First-principles data

Within r2SCAN meta-GGA, La₃IrPt₂ (100) (C2/m, monoclinic) (slab thickness = 13.7 Å) is found to have a work function of 3.11 eV.

Within WC, Baᵢ⁰ in BaLa₂O₄ (Cmcm, orthorhombic) (28-atom supercell, referenced to the pure elements) (remark: doubtful: it includes the strain energy of another functional's geometry) is found to have a formation energy of 4.36 eV.

Within DFT (PBEsol), Mg₅Sc₄ (101) (I4/mmm, tetragonal) (slab thickness = 8.4 Å) is found to have a work function of 3.50 eV.

PdHF6 (C2/m) was studied in r2SCAN+D3(BJ), where its N(E) within ~0.4 eV of EF equals 0.650 states/eV per atom.

SrMgIn₃ (100) (I4̄m2, tetragonal) (slab thickness = 7.0 Å) was studied in HISS (remark: doubtful), where its N(E) within ~0.2 eV of EF equals 0.537 states/eV per atom.

Nb_V⁰ in Ta₄Nb₃V (P4/mmm, tetragonal) (32-atom supercell, referenced to the pure elements) was studied in optB88-vdW (remark: doubtful: it includes the strain energy of another functional's geometry), where its formation energy equals 0.06 eV.

Within r2SCAN meta-GGA, S substituting for O (4-fold site) in Mg2BiAsO6 (Cmcm) (1 in 24) is found to have a cell parameter a of 8.008 Å, a length of lattice vector b of 12.32 Å, a c-axis lattice parameter of 5.493 Å, an average distance from the dopant site to its 4 nearest neighbors of 2.483 Å and a volume change per atom of 3.436 %.

InGa4AlP4Sb2 (Cm) was studied in DFT (PBEsol), where its formation energy referenced to the Cm phases of In₅AlP₄Sb₂ and Ga₅AlP₄Sb₂ equals 7.821 meV per atom.

Nb₂VC₂ (C2/m, monoclinic) was studied in r2SCAN meta-GGA, where its V/N equals 12.2 Å³/atom.

Cu₂HgSiS₃Se (010) (Cm, monoclinic) (slab thickness = 11.6 Å) was studied in HSE12s+SOC, where its computed band gap Eg equals 2.04 eV.

Sr3CaFe4O12 (P4/mmm) was studied in DFT (PBEsol), where its N(E) within ~0.4 eV of EF equals 0.244 states/eV per atom, its spin polarisation near the Fermi level equals -35.33 % and its largest single-site spin moment (m_max) equals 2.674 μ_B.

Rb₄K₄Ag₄AsP₃ (Cm, monoclinic) was studied in HSE06 hybrid DFT, where its formation enthalpy equals -0.37 eV/atom.

Se_B in AlB2-type titanium diboride (P6/mmm, hexagonal) (sublattice concentration 1/16) was studied in HSE06 hybrid DFT (remark: doubtful: it includes the strain energy of another functional's geometry), where its substitution energy equals 7.20 eV.

Within r2SCAN meta-GGA, the (110) surface of TaSi2C3 (Cmc21) (9.8 Å film) is found to have a mean nearest-neighbour (NN) spacing of 1.876 Å, a separation of the film's two opposite outermost atomic planes of 8.307 Å and a smallest interatomic separation of 1.790 Å.

Within DFT (PBEsol), CaNiO₃ (100) (I4/mcm, tetragonal) (slab thickness = 10.1 Å) (remark: doubtful: the cell isn't fully relaxed) is found to have a γ_surf of 0.92 J m⁻².

Within HSE06 hybrid DFT, Zr₆GaBi₂ (P6̄2m, hexagonal) is found to have a computed band gap Eg of 0.00 eV.